Calculated properties

HSE06 hybrid DFT run on CaV3O5 (space group Cmcm, orthorhombic) finished: Js = 0.00 T
r2SCAN meta-GGA run on Mn6AlGe (space group P4/mmm, tetragonal) finished: Js = 0.57 T, magnitude of the spin polarization at the Fermi level = 45 %
r2SCAN+U run on Li11Mn12(BO3)12 (space group P1, triclinic) (remark: the magnetic order is undecided) finished: Js = 0.15 T, min(E_non-FM) − EFM = -9 meV per magnetic atom